Computed values

compound	system	functional	remark	C_Q(¹¹⁵In) [MHz]
amorphous InGaZnO4	In atom (bonded to 5 O; 2.63 Å from the defect) at an O vacancy holding two H (charge 0; as one H on metal and a hydroxyl; the missing O was bonded to 3 In; nearest metals In at 2.0 Å, In at 2.1 Å, In at 2.3 Å, Zn at 3.0 Å and Zn at 3.2 Å)	HSE06 on r2SCAN geometries	such values missed their lab check, which had only other elements; a learned potential made the glass; it may ionize in a larger cell; includes a lasting rearrangement of the glass; the sign means little, as η is near 1	-234